amorphous Ru80P20 with one Ru atom replaced by Cu, mean over sites | RPBE on r²SCAN geometries (remark: not checked against measurements; a learned potential made the glass; sites were chosen for an easy hop of the host's atom) | vacancy binding energy, Eb, with a neighbouring Ru vacancy (positive if attractive): 0.14 eV | Em (hop into adjacent Ru vacancy): 0.50 eV
amorphous Ru70Ta30 with one Ru atom replaced by Mo, mean over sites | RPBE on r²SCAN geometries (remark: not checked against measurements; a learned potential made the glass; some hops differ from the host atom's; sites were chosen for an easy hop of the host's atom) | vacancy binding energy, Eb, with a neighbouring Ru vacancy (positive if attractive): 0.13 eV
amorphous Ru50Ta50 with one Ru atom replaced by Sn, mean over sites | RPBE on r²SCAN geometries (remark: not checked against measurements; a learned potential made the glass; only 1 site gave a value; sites were chosen for an easy hop of the host's atom) | vacancy binding energy, Eb, with a neighbouring Ru vacancy (positive if attractive): 0.34 eV | Em (hop into adjacent Ru vacancy): 0.66 eV
Si on Ru's site in amorphous Ru70Ta30, mean over sites | RPBE on r²SCAN geometries (remark: not checked against measurements; a learned potential made the glass; sites were chosen for an easy hop of the host's atom) | vacancy binding energy, Eb, with a neighbouring Ru vacancy (positive if attractive): 0.12 eV | Em (hop into adjacent Ru vacancy): 0.32 eV
amorphous Ru50Ti50 with one Ru atom replaced by Ir, mean over sites | r2SCAN (remark: not checked against measurements; a learned potential made the glass; sites were chosen for an easy hop of the host's atom) | vacancy binding energy, Eb, with a neighbouring Ru vacancy (positive if attractive): 0.16 eV | Em (hop into adjacent Ru vacancy): 0.70 eV
amorphous Ru50Ta50 with one Ru atom replaced by Li, mean over sites | RPBE on r²SCAN geometries (remark: not checked against measurements; a learned potential made the glass; only 1 site gave a value; sites were chosen for an easy hop of the host's atom) | vacancy binding energy, Eb, with a neighbouring Ru vacancy (positive if attractive): -0.11 eV | Em (hop into adjacent Ru vacancy): 0.41 eV
amorphous Ru72B28 with one Ru atom replaced by Al, mean over sites | r2SCAN (remark: not checked against measurements; a learned potential made the glass; some hops differ from the host atom's; sites were chosen for an easy hop of the host's atom) | vacancy binding energy, Eb, with a neighbouring Ru vacancy (positive if attractive): 0.07 eV
amorphous Ru50Ta50 with one Ru atom replaced by Re, mean over sites | r2SCAN (remark: not checked against measurements; a learned potential made the glass; only 2 sites gave a value; sites were chosen for an easy hop of the host's atom) | vacancy binding energy, Eb, with a neighbouring Ru vacancy (positive if attractive): -0.20 eV | Em (hop into adjacent Ru vacancy): 0.70 eV
Cu on Ru's site in amorphous Ru70Ta30, mean over sites | r2SCAN (remark: not checked against measurements; a learned potential made the glass; sites were chosen for an easy hop of the host's atom) | vacancy binding energy, Eb, with a neighbouring Ru vacancy (positive if attractive): 0.07 eV | Em (hop into adjacent Ru vacancy): 0.31 eV